At the RPBE on r²SCAN geometries level, In in solid solution in RhAl (space group Pm-3m, cubic) (chemical potentials bounded by the elemental phases or spontaneous vacancy formation, competing compounds not considered) (remark: the same calculation in r2SCAN missed its lab check; may not be converged with the cell's size; this route is in doubt) shows an activation energy for Rh-vacancy-mediated diffusion at equilibrium under Rh-rich conditions, referenced to the most stable site of 8.42 eV and an equilibrium activation energy for diffusion by the Rh vacancy mechanism, relative to its most stable site (Al-rich limit) of 3.66 eV.